Within r²SCAN, TiSi3O8 [Immm, No. 71] is found to have a heat of formation of -2.91 eV per atom.
Within PBEsol, GeAs2S2Te2 [I-4m2, No. 119] is found to have a heat of formation of 0.08 eV per atom.
CrCuSeTe [P3m1] was studied in PW91 (remark: doubtful: it includes the strain energy of another functional's geometry), where its heat of formation equals -0.17 eV per atom.
GaIn2N3 [I-4m2, No. 119] was studied in MACE-MPA-0 (machine-learned potential), where its heat of formation equals -0.11 eV per atom.
SiGeO4 [I41md] was studied in PBEsol, where its heat of formation equals -2.28 eV per atom.
Zn6S5Te [P3m1, No. 156] was studied in PBE, where its heat of formation equals -0.72 eV per atom.
Within MACE-MPA-0 (machine-learned potential), alpha-quartz SiO2 [P3221] is found to have a heat of formation of -2.97 eV per atom. As measured, SiO2 (P3221) has a formation enthalpy of -910.7 kJ/mol (alpha quartz, single crystal, 298.15 K).
CrBaSb2 [I4/mmm, No. 139] was studied in PBE (remark: doubtful: it includes the strain energy of another functional's geometry), where its heat of formation equals -0.41 eV per atom.